Formula, Symmetry, System, Method, Result
ordered TiGe0.5Si1.5, "P2/c, no. 13", "(001) biaxial strain, ε = +1%", PBE, "near-Fermi-level density of states (DOS, window half-width ≈ 0.4 eV) 0.369 states/eV per atom"
AsGa4PSb2, "P-42m, no. 111", -, PBE, atomic volume 26.0 A^3/atom